Calculated properties

Rb2Mg2SbBi in P4mm, +1% axial strain in the [001] direction | PET-MAD-S 1.6 (machine-learned potential) | volume: 35 Å³/atom
ordered Si0.375Ge0.625 in P-43m, under biaxial strain of +1% in the (001) plane | Tersoff (force field) | volume: 22 Å³/atom